Computed values

the transition state of the gas-phase ligand exchange SnCl2 + Si(CH3)3(N(CH3)2) → Sn(N(CH3)2)Cl + SiCl(CH3)3, singlet path / ωB97X-D3(BJ) / absolute value of the imaginary frequency: 138 cm^-1 / Σq_Hirshfeld (atoms of reactant 1): 0.01 e
β-Si3N4 (P63/m), C on N's site next to a vacancy of N, on the N site with 3 Si neighbours at a mean 1.74 Å and the N site with 3 Si neighbours at a mean 1.74 Å, net spin 1 μB at charge -1 and 0 μB at charge -2, in a metastable form at charge -1 / DD-r2SCAN (remark: the pair isn't bound at some charges; such values missed their lab check) / vertical PL energy, conduction band electron captured by the defect at q = -1: 1.66 eV / vertical photoionisation energy for electron release from charge state -2: 3.73 eV / vertical transition energy for radiative hole capture, initial charge state -2: 3.22 eV / vertical absorption energy for exciting a valence band electron to the defect at charge -1: 5.29 eV